Simulation summary

Task: estimate the RPBE result for near-interface O vacancy in Si$_4$O$_5$N$_2$/Si(001) (1.3 Å into the Si from interface 2, total charge 0, reaction: Si-Si + H2 → Si-H + H-Si) (remark: one path at one site in one model; not checked against measurements).
Answer: initial-state energy on the reaction path, measured from the bare neutral site and isolated H$_2$ 0.86 eV, transition-state energy, E$_{TS}$, with the bare neutral site and H$_2$ in the gas phase as the energy zero 1.84 eV and final-state energy relative to the isolated neutral site and gas-phase H$_2$ 0.56 eV

Q: What does rev-vdW-DF2 give for the band of the antisymmetric Mo-Cl stretch of Cl bonded to Mo (one mode per cell) at the reacting site after the step O-MoCl4* + AlMe3 → O-MoMeCl3* + AlMe2Cl (earlier: MoCl5 binds at O-H and loses Cl as HCl) on SiO$_2$(101) (α-cristobalite, 4.9 single silanols/nm²) (1.6 nm² cell) (remark: not checked against measurements; the product may have lower forms; less sure, as it couples to atoms that were held)?
A: The I$_{IR}$ per cell (E ⊥ surface) is 2.7 km/mol.

Q: What does harmonic transition-state theory on optB88-vdW//rev-vdW-DF2 give for surface Rh(CH$_2$CHCH$_2$)(CO)$_2$ splitting into Rh(CH$_2$CHCH$_2$)(CO) and CO, all adsorbed, on Al/Rh-terminated RhAl(110) precovered with 2.0 CH$_3$CH(CH$_2$)CH$_3$ per nm² (1.01 nm² cell) (remark: the same calculation in rev-vdW-DF2 missed its lab check on clean surfaces' barriers; the layer rearranges into a higher form than its reference, and a lower one may exist; may be too fast, as any rise to the separated fragments isn't counted)?
A: The decadic logarithm of the forward rate coefficient in s⁻¹ at 200 °C is 10.7, the decadic logarithm of the forward rate coefficient in s⁻¹ at 300 °C is 11.2, the decadic logarithm of the forward rate coefficient in s⁻¹ at 400 °C is 11.6 and the log10 γ (reaction probability per gas-phase collision with the surface, no blocking by the layer, 300 °C) is 0.0.

Task: estimate the r2SCAN+rVV10 result for the etch step *ZnF2 + HCl(g) → *ZnF2-Cl + H (on 1 O), where Cl is shared with Zn (HCl splitting its H-Cl bond) on fluorinated wurtzite ZnO(10$\bar{1}$0) with 11.9 F per nm² (1.34 nm² cell) (remark: the surface is metastable, as it has a lower form).
Answer: computed gap between the highest occupied and lowest unoccupied levels of the thin slab before reaction, including surface states 1.75 eV and computed thin-slab band gap including surface states with the products adsorbed 1.70 eV

Q: What does HSE06 hybrid DFT give for a Mn atom occupying a Zr lattice site in monoclinic ZrO$_2$ (space group P2$_1$/c) (charge +2, spin 1/2, about C1 symmetry, nucleus: Mn with 6 O at 1.84 to 2.00 Å, part of the defect and with the most spin) (remark: not checked against measurements; the ground state is unsure; may be spin-contaminated)?
A: The C$_Q$(⁵⁵Mn) is 26.6 MHz and the quadrupole asymmetry parameter is 0.36.

Q: What does r2SCAN+rVV10 with HSE06 band edges give for Si on S's site in stibnite Sb2S3 (space group Pnma) (on the 4c site with 3 Sb neighbours at a mean 2.75 Å, in the growth that favours it most, with chemical potentials relative to the elements of -1.19 eV for Si and -0.53 eV for S) (remark: not checked against measurements)?
A: The formation energy at the VBM for charge state +3 is -0.38 eV, the formation energy at the VBM for charge state +2 is 0.38 eV, the formation energy at the VBM for charge state +1 is 1.81 eV, the formation energy at the VBM for charge state 0 is 2.62 eV and the formation energy at the VBM for charge state -1 is 4.24 eV.

Task: estimate the DD-PBE0 on HSE06 geometries result for a N atom occupying an O lattice site next to the H interstitial in HfO$_2$ (hafnium oxide) (space group Pca2$_1$) (charge +1, spin 1/2, on the O site with 3 Hf at a mean 2.10 Å, about C1 symmetry, nucleus: Hf with 6 O at 2.02 to 2.21 Å and 1 N at 2.49 Å, 2.49 Å from the atom with the most spin) (remark: this charge is never the stable one; the electron may be partly the host's own; the isotropic part lacks core polarization).
Answer: A$_{iso}$(¹⁷⁷Hf) 9.80 MHz and ¹⁷⁷Hf anisotropic hyperfine parameter b (A∥ = a + 2b) 7.45 MHz

Q: What does r2SCAN meta-GGA give for a Ga atom (bonded to 6 O; 3.85 Å from the defect) at an O vacancy holding one H (charge +1; as H on metal; the missing O was bonded to 1 In and 2 Ga; nearest metals Ga at 1.7 Å, In at 2.2 Å, Ga at 2.8 Å, Ga at 3.0 Å and Ga at 3.3 Å) in a-In-Ga-O (cation ratio In:Ga = 1:5) (remark: such values missed their lab check; a learned potential made the glass; includes a lasting rearrangement of the glass; the sign means little, as η is near 1)?
A: The C_Q (e²qQ/h) of ⁷¹Ga is -16.3 MHz and the η (EFG) is 0.96.

Q: What does ωB97X-D3(BJ) give for gaseous V(O)Et3 (name: triethyloxovanadium)?
A: The Hirshfeld charge on V is 0.49 e, the Hirshfeld charge on O is -0.32 e and the Hirshfeld partial charge of each Et group is -0.06 e.

Task: estimate the r2SCAN meta-GGA result for an O atom (bonded to 1 In and 3 Ga; to 1 In and 2 Ga without the defect; 3.87 Å from the defect) at an O vacancy (charge 0; the missing O was bonded to 1 In and 2 Ga; nearest metals In at 1.6 Å, Ga at 1.7 Å, Ga at 2.4 Å, Ga at 3.2 Å and Ga at 3.7 Å) in a-In-Ga-O (cation ratio In:Ga = 1:2) (remark: such values missed their lab check; a learned potential made the glass).
Answer: ¹⁷O quadrupolar coupling constant C_Q 2.63 MHz and η (EFG) 0.41

Task: estimate the r2SCAN with HSE06 band edges result for Bi on Al's site in GaAl7N8 (space group Cm) (an ordered alloy, on the 4b site with 4 N neighbours at a mean 1.89 Å, in the growth that favours it most, with chemical potentials relative to the elements of 0 eV for Bi and -2.23 eV for Al) (remark: not checked against measurements).
Answer: formation energy at the VBM for charge state +2 1.13 eV, formation energy at the VBM for charge state +1 2.89 eV, formation energy at the VBM for charge state 0 5.47 eV, formation energy at the VBM for charge state -1 10.31 eV, formation energy at the VBM for charge state -2 15.44 eV and midgap formation energy 5.47 eV

Q: What does HSE06 hybrid DFT give for a K atom occupying a Ga lattice site in alpha-Ga$_2$O$_3$?
A: The E$_{ZPL}$ (electron capture, initial charge -1) is 2.68 eV, the E$_{rel}$ (e⁻ capture at q = -1) is 1.40 eV, the mean phonon energy ħω for electron capture at q = -1 is 70 meV, the lower bound on the Huang–Rhys factor S for electron capture in charge state -1 is 20.1, the classical CC-diagram barrier to nonradiative electron trapping by a defect of charge -1 is 0.29 eV and the free-to-bound emission peak (radiative electron capture, initial q = -1) is 1.28 eV.

Task: estimate the PBEsol on r2SCAN geometries result for an extra Ga atom in amorphous W50Si20N30 (relaxed from the largest voids, mean over sites) (remark: not checked against measurements; a learned potential made the glass; the glass settled further at some sites).
Answer: solution energy with bulk gallium as the reference state 0.41 eV

Q: What does r2SCAN meta-GGA give for GaSb (F-43m) with a substitutional germanium concentration of 1.1×10²¹ cm⁻³ (6.25% of the gallium sublattice) (periodic array of neutral dopants, at the undoped r2SCAN+rVV10 lattice) (remark: the same calculation in HSE06 missed its lab check)?
A: The relative change in optical effective mass due to spin-orbit coupling for the undoped host with rigid bands at the same electron density is 2 %.

Q: What does PBE0-D3(BJ)/SMD//B3LYP-D4 give for the aqueous reaction HF + W(O)2(OH)(NHW(O)2(OH)) → W(O)2(OH)(NH2) + W(O)2F(OH) (undissociated molecules at 1 mol/L in pure water, no explicit solvent) (remark: checked against only a few measurements; the continuum hydrates HF too weakly)?
A: The ΔG$_{rxn}$ at 25 °C is -59.5 kJ/mol.

Q: What does r2SCAN meta-GGA give for an O atom occupying an As lattice site next to an O atom occupying an As lattice site in zincblende AlAs (space group F$\bar{4}$3m) (charge +2, C2v symmetry, local vibrational mode: the 5th highest of 10 found about its light atoms) (remark: further local modes may be missing; may lie within the host's longitudinal optical band)?
A: The Δω$_{harm}$ (¹⁶O → ¹⁸O at both defect O atoms) is -2.1 1/cm.

Task: estimate the RPBE result for diffusion of Mg along the (10$\bar{1}$2)[1$\bar{2}$10] symmetric tilt GB in hcp Ru (remark: the same calculation in r2SCAN missed its lab check; may depend on the cell's width).
Answer: activation energy in the easiest direction minus the bulk value -1.02 eV and Q$_{gb}$,min − Q$_{bulk}$ + E$_{seg}$ -1.60 eV

Q: What does DFT (PBEsol) give for the band of the C-H stretch of CH3 bonded to N (mixed with the antisymmetric C-H stretch of CH3 bonded to N; the higher in wavenumber of 2 such; one mode per cell) at the reacting site after the step HfCp(NMe2)3 → Hf(C5H5)(NMe2)2* + NMe2* on bare buckled-dimer Si(100)-p(2×2) surface (1.2 nm² cell) (remark: the product may have lower forms)?
A: The d$_{avg}$ of the bonds involved in the stretching mode is 1.110 angstrom.

Task: estimate the r2SCAN+rVV10 on rev-vdW-DF2 geometries result for an ordered monolayer of the phosphonic acid C18H39O3P (R-PO(OH)2 → RPO3H* + ½ H2, R = octadecyl) on bare Rh(111) (4.02 molecules per nm², 1 per cell) (remark: this kind of calculation missed its lab check; such changes were mostly too negative).
Answer: work function change upon coating -1.75 eV

Q: What does r2SCAN meta-GGA give for a freestanding [100]-oriented nanowire, 1.71 nm in diameter, of NbP (niobium phosphide) (space group I4$_1$md) (48 atoms per repeat, as Nb24P24) (remark: not checked against measurements; magnetic here, unlike the bulk, perhaps spuriously)?
A: The excess energy with respect to bulk at 0 K is 0.529 eV atom⁻¹ and the energy relative to bulk, normalised to the nominal surface area (T = 0 K) is 2.26 J/m^2.

Q: What does rev-vdW-DF2 with HSE06 band edges give for a Ru atom occupying an Al lattice site in Al2 As1 Sb1 (space group P$\bar{4}$m2) (an ordered alloy, with the pure elements as reservoirs) (remark: not checked against measurements)?
A: The midgap formation energy is 2.50 eV and the energetically most favorable charge state, Fermi level halfway between VBM and CBM is 0.00 e.

Task: estimate the RPBE//r2SCAN+rVV10 result for the reaction Al* + 3 F* + 2 NH3(g) → Al vacancy + AlF(NH2)2(g) + 2 HF(g) at a top Al atom (originally bonded to 3 F and 3 O) on fluorinated α-Al$_2$O$_3$(0001), θ(F) = 10.2 nm⁻² (in a rebuilt form of the surface, 1.37 nm² cell) (remark: r2SCAN+rVV10 missed its lab check on which materials etch; the surface has many rebuilt forms, and lower ones may exist).
Answer: overall reaction energy per removed atom 4.64 eV

Task: estimate the RPBE//r2SCAN+rVV10 result for the reaction N-H* + AlH3(NEtMe2) → N-AlH2(NEtMe2)* + H2 (first ligand exchange) on β-Si$_3$N$_4$(0001) with respective NH$_2$ and NH surface densities of 6.0 and 6.0 nm⁻² (1.50 nm² cell) (remark: not checked against measurements; includes a rearrangement after desorption).
Answer: desorption energy of the gas-phase product -0.44 eV

Task: estimate the HSE06 hybrid DFT result for an N vacancy with 2 H atoms added near the interface between Si$_3$N$_4$ and the polar faces of GaN (1.4 Å into the amorphous Si3N4 from interface 2, the N face, (000-1), of GaN against Si3N4) (remark: one site in one model; the passivant doesn't stay bonded at the defect).
Answer: net spin moment of the cell at charge +2 1 μB and largest Hirshfeld atomic magnetic moment, on Si, in charge state +2 0.46 μB